a-InZnO (In:Zn = 2:1), O atom (bonded to 2 In and 2 Zn; to 1 In and 3 Zn without the defect; 3.60 Å from the defect) at interstitial H (charge -1; as a hydroxyl; nearest metals In at 2.2 Å, In at 2.5 Å, Zn at 2.5 Å, In at 2.9 Å and Zn at 3.2 Å) | HSE06 on r²SCAN geometries (remark: such values missed their lab check; a learned potential made the glass; it may ionize in a larger cell; metals trap two of the electrons, and in HSE06 such forms are almost never as stable as charge +1) | ¹⁷O quadrupolar coupling constant C_Q: -3.11 MHz